DFT results

Calculations on K₂SbNbO₆ [Fm3̄m] with DFT-PBE yield a longitudinal speed of sound in a polycrystal of 7.944 km/s, a transverse speed of sound in a polycrystal of 4.773 km/s and an elastic Debye temperature of 668.7 K.